Calculated properties

Calculations on TaMoC$_{2}$ in P$\bar{6}$m2, hexagonal with PBE yield a volume per atom of 12.6 A^3/atom.
With MACE-MPA-0 (machine-learned potential), we obtain for Ge5SiN8 in Pm (-0.5% uniaxial strain along [010]) a volume per atom of 12.3 A^3/atom.
Calculations on SnGe$_{3}$Te$_{4}$ in C2/m, monoclinic with MACE-MPA-0 (machine-learned potential) yield a volume per atom of 28.4 A^3/atom.
Calculations on YInAlGaO$_{6}$ in R3, rhombohedral (biaxial ε$_{∥}$ = +0.5%, (0001) plane) with r²SCAN+D3(BJ)-ATM yield a volume per atom of 10.6 A^3/atom.
With rigid-ion Morse (force field), we obtain for Sr$_{2}$ZrTiO$_{6}$ in P4mm, tetragonal (remark: doubtful) a volume per atom of 13.3 A^3/atom.
Calculations on YLu$_{3}$Ni$_{4}$Sb$_{4}$ in P$\bar{4}$3m, cubic (external pressure of 12 GPa) with PBEsol yield a volume per atom of 18.1 A^3/atom.
Calculations on Co$_{9}$Cu$_{5}$ in P3m1, trigonal with EAM (force field) yield a volume per atom of 11.4 A^3/atom.
With PBEsol, we obtain for Pt2NiGe2 in Amm2 (at 5 GPa) a volume per atom of 14.8 A^3/atom.